{"formula": "monoclinic Cs2Rb2Au2AsP", "sg": "Pm", "xc": "DFT-HSE06", "remark": "doubtful: it includes the strain energy of another functional's geometry", "E_mix (ref. CsRbAuP and CsRbAuAs, both Ama2) [meV/atom]": -0.015}